First-principles data

## the reaction CH3NH2* → CH3NH* + H* on Ru(0001)
optB88-vdW//rev-vdW-DF2 results
remark: not checked against measurements
reaction energy (each species adsorbed separately): -0.12 eV

## Mo(110) with 3.6 Br per nm² on its terrace, etch step *MoBr2 + *Br → MoBr3(g) (the Mo is an adatom, and takes Br from the terrace), 1.12 nm² cell
rev-vdW-DF2//r2SCAN+rVV10 results
remark: not checked against measurements; other bonds change too
reaction energy (to the adsorbed products, before desorption): 0.47 eV